First-principles data

Within ωB97X, Li2AgPSe2S2 [Fmm2] (remark: doubtful: it includes the strain energy of another functional's geometry) is found to have a ΔH_mix relative to Li₂AgPS₄ (I-42m) and Li₂AgPSe₄ (I-42m) of 4.939 meV/atom.